The reaction Sn* + 4 F* + 4 SiCl4(g) → Sn vacancy + SnCl4(g) + 4 SiFCl3(g) at a top Sn atom (originally bonded to 6 F) on SnF<sub>4</sub>(001) slab (1.65 nm² cell) was studied in ωB97M-V//r²SCAN+rVV10 (remark: r2SCAN+rVV10 missed its lab check on which materials etch), where its overall reaction energy, normalized per atom removed equals 0.63 eV.
The reaction Si-CH3 + HCl → Si-Cl + CH4 of one molecule with one Si-CH3 bond in low-k organosilicate glass (SiCOH) with a 2:3 CH3:Si ratio (Si<sub>27</sub>C<sub>18</sub>O<sub>45</sub>H<sub>54</sub> supercell) (at one 1.83 Å bond picked for a low transition state, with the attacked Si bonded to 3 O and 1 C, and the leaving C to 3 H and 1 Si at angles of 111°, 111° and 111° to the bond) was studied in transition-state theory on r²SCAN+rVV10 (remark: not checked against measurements; the glass is a bond-switching model; may be several orders of magnitude too high; no tunnelling or back reaction), where its log10 of the rate constant in s⁻¹ from the pre-reaction complex at 25 °C equals -15.0 and its log10 of the rate in s⁻¹, normalized per bond, at the equilibrium gas loading for 1 bar and 25 °C equals -19.0.
Within r²SCAN+rVV10, polar orthorhombic (Pca21) ZrO2 with Gd on 12.5% of the cation sites and Nb on 12.5% of the cation sites (stress-free, one quasi-random Zr24Gd4Nb4O64 cell, uniform polarization reversal with oxygen crossing the cation planes, through Pbcm) (remark: 4f levels left out) is found to have a volume per cation at the transition state of 33.69 Å3 and a calculated bandgap (at the transition state) of 3.47 eV.
Within RPBE//rev-vdW-DF2, decomposition of adsorbed CCHC to adsorbed CHC and adsorbed atomic carbon on the Ru(0001) surface is found to have a transition-state energy relative to the adsorbed reactant of 0.96 eV.